DFT results

Task: estimate the EOM-CCSD result for cubic Mg₄Al₆O₁₃ [I4̄3m, #217].
Answer: EOM-CCSD average energy of the F-centre absorption band 5.69 eV, lowest F-center absorption energy (EOM-CCSD) 5.17 eV and EOM-CCSD splitting of the F-centre absorption band 0.89 eV

Q: What does r²SCAN give for PaGe [Fm-3m]?
A: The bulk modulus B is 112 GPa.